DFT results

At the r2SCAN+rVV10 level, a free-standing (111) film of 5 cation layers cut from polar orthorhombic (Pca21) HfO2 (polar axis c, with 1 × (3 O replaced by 2 N) on each face per 45 Å² cell) (remark: not checked against measurements; includes the effect of the field from its faces' net charge) shows an excess normal force per unit width per face along the 7.11 Å cell edge (positive in tension) of 3.93 N/m, an excess stress per surface transverse to the 7.11 Å cell edge (positive values tensile) of 1.40 N/m and an absolute excess shear stress per surface along the 7.11 Å lattice vector of 0.26 N/m.